{"formula": "gaseous IMe", "case": "name: 1,3-dimethylimidazol-2-ylidene", "xc": "ωB97X-D3(BJ)", "zero point energy (ZPE) [eV]": 3.477}
{"formula": "boron nitride (BN)", "sg": "F-43m, #216", "case": "Ti_B at the ISF on the (111) plane, q = +1", "xc": "HSE06 on r2SCAN geometries", "remark": "not checked against measurements", "dopant segregation energy at the site closest to the fault plane, taken from the side of the polar fault with the lower dopant energy, negative values meaning segregation is favored [eV]": -0.453}
{"formula": "(Ca, Hf)-codoped w-AlN with Ca on 16.7% and Hf on 16.7% of cation sites", "case": "(0001) film, 0% biaxial strain, one Al32Ca8Hf8N48 SQS", "xc": "r2SCAN+rVV10", "volume/cation [Å3]": 24.21, "c/a ratio": 1.559, "mean wurtzite u value": 0.3898, "mean in-plane stress (tensile positive) [GPa]": 0.0}
{"formula": "clean GaAs(001) beta2(2x4)", "case": "reaction PH3(g) → PH2* + H* (dissociative adsorption) at the two atoms of one dimer (bare As and bare As), dimer of the uppermost layer, lateral cell area of 2.55 nm²", "xc": "r2SCAN+rVV10", "P–As distance for the bond formed in the reaction, in the product [Å]": 2.33, "H–As distance for the bond formed in the reaction, in the product [Å]": 1.51}